First-principles data

According to r2SCAN on HSE06 geometries, the silicon–carbon complex (SiZr–CO) in baddeleyite (zirconium(IV) oxide) (charge +1, spin 1/2, on the O site with 4 Zr at a mean 2.21 Å, about C1 symmetry, nucleus: O with 1 Si at 1.65 Å and 2 Zr at 2.13 to 2.20 Å, 2.68 Å from the atom with the most spin) (remark: this charge is never the stable one; in a test radical the isotropic part was over 25% off the all-electron value) has an isotropic ¹⁷O hyperfine coupling a of -4.80 MHz and an axial ¹⁷O hyperfine coupling b (A∥ = a + 2b) of -1.74 MHz.